Calculated properties

1. Cu2TiBr6 (R-3): DFT-HSE06 computed Eg (direct) 1.668 eV
2. Ag2S3 (Fdd2): DFT-PBEsol V/N 19.7 A^3/atom
3. ZrPtS3Te (P3m1): r2SCAN-L (remark: doubtful: it includes the strain energy of another functional's geometry) formation energy from the elements -0.87 eV atom⁻¹
4. Ta2Si (I4/mcm), +3% (001) biaxial strain: PET-OMAD-S (machine-learned potential) V/N 16.3 A^3/atom
5. Au2Cd (Immm): DFT (LDA) computed bandgap energy 0.00 eV
6. FrKBrCl (P2/m): PET-MAD-S 1.6 (machine-learned potential) bulk modulus B 14 GPa
7. Ge2SeS2 (Cc): DFT-PBEsol crystal density 3.253 g/cm3, average nearest-neighbor distance 2.285 angstrom, unit cell dimension a 7.245 angstrom, cell parameter along the b axis 15.16 angstrom, c 6.043 angstrom, β angle of the conventional unit cell 117.5 deg
8. CsK3H4 (I4/mmm): r2SCAN+D3(BJ) (remark: without LO-TO splitting) ω_max(Γ) 723 1/cm
9. Pb4SnTe5 (Immm): DFT-HSE06 unit cell dimension a 4.586 angstrom, cell parameter along the b axis 6.486 angstrom, c 22.94 angstrom, crystal density 7.717 g/cm3, average nearest-neighbor distance 3.228 angstrom
10. HfTi4Mn (C2/m): DFT (LDA) near-Fermi-level density of states (DOS, window half-width ≈ 0.2 eV) 0.886 states/eV per atom
11. KRbNa2ZrTe4 (P2): DFT-r2SCAN electron effective mass m* 1.28 m₀
12. Ta4Nb4MnFe (Cmmm), +0.8% uniaxial strain along [010]: DFT-r2SCAN longest Fe–X distance (X = first-shell neighbor) 2.700 angstrom, strain averaged over the two transverse directions -0.209 %
13. MoAgZn2 (P4/mmm): DFT-PBEsol (remark: without LO-TO splitting) ω_max(Γ) 232 1/cm
14. In3AlNAs3 (Cm): DFT-PBEsol lowest q = 0 optical phonon frequency ν_opt (minus sign if imaginary) 36.88 1/cm
15. MgAlGaSnAs4 (I-4): HISS computed bandgap energy 1.98 eV
16. InGa6As5Sb2 (Imm2), -2% (001) biaxial strain: PET-OMAD-S (machine-learned potential) lowest q = 0 optical phonon frequency ν_opt (minus sign if imaginary) 33.32 1/cm
17. Zn6S5O (Pm): DFT-PBEsol hole conductivity effective mass (directional harmonic mean) 0.390 m₀, Hill-averaged shear modulus GH 34.25 GPa, VRH-averaged elastic modulus E 90.44 GPa, maximum phonon frequency at Γ (simulation cell) 447.1 1/cm, ΔE_mix vs. R3m ZnO and R3m ZnS 56.10 meV per atom, Poisson's ratio νH in the Hill approximation 0.321
18. YRh2B2 (Fddd): DFT-HSE06 (remark: doubtful: it includes the strain energy of another functional's geometry) formation energy from the elements -0.85 eV atom⁻¹
19. Be2CdZn2S5 (R3m), +3% (11-20) biaxial strain: DFT-r2SCAN V/N 19.2 A^3/atom
20. MgSeO4 (I-4): MS0 computed bandgap energy 4.73 eV
21. Rb2AuF5 (P4/mmm): r2SCAN+rVV10 formation energy from the elements -2.12 eV atom⁻¹
22. YAg (P63/mmc): DFT-PBEsol crystal density 6.305 g/cm3, average nearest-neighbor distance 2.960 angstrom, unit cell dimension a 4.138 angstrom, c 6.990 angstrom, Ag-site bond length averaged over the 8 nearest neighbours 3.094 angstrom
23. Al2BAs3 (P3m1), uniaxial strain ∥ [0001]: +1%: MS2 strain energy Es 1.148 meV per atom, stress along the uniaxial loading direction (positive for tension) 1.860 GPa
24. Ba2MgS3 (P-3m1), same cell size and shape as Sr2MgS3: DFT-HSE06 computed Eg (direct) 3.030 eV